formula & symmetry & system & theory & remark & result \\
\hline
rock-salt MgO & - & Sc substituting for Mg adjacent to F substituting for O, defect charge +1, electron spin 1/2, point symmetry close to C_2v & DD-PBE0 on HSE06 geometries & - & N↑ − N↓ summed over all F atoms 0.04 electrons; N↑ − N↓ summed over all Mg atoms 0.05 electrons; N↑ − N↓ summed over all O atoms 0.14 electrons; N↑ − N↓ summed over all Sc atoms 0.77 electrons \\
monoclinic ZrO2 & P21/c & F on O's site next to N on O's site, charge +1, spin 1/2, on the O site with 3 Zr at a mean 2.09 Å and the O site with 3 Zr at a mean 2.09 Å, about C1 symmetry & DD-PBE0 on HSE06 geometries & this charge is never the stable one & N↑ − N↓ summed over all F atoms 0.00 electrons; N↑ − N↓ summed over all N atoms 0.85 electrons; N↑ − N↓ summed over all O atoms 0.16 electrons; N↑ − N↓ summed over all Zr atoms -0.01 electrons \\
ferroelectric orthorhombic HfO$_2$ & - & Ti substituting for Hf adjacent to F substituting for O, q = +2, S = 1/2, 3-fold coordinated O site with a mean Hf–O distance of 2.10 Å, approximate C1 symmetry & PBEsol on HSE06 geometries & the electron may be partly the host's own & N↑ − N↓ summed over all F atoms 0.00 electrons; N↑ − N↓ summed over all Hf atoms -0.01 electrons; N↑ − N↓ summed over all O atoms 1.04 electrons; N↑ − N↓ summed over all Ti atoms -0.02 electrons \\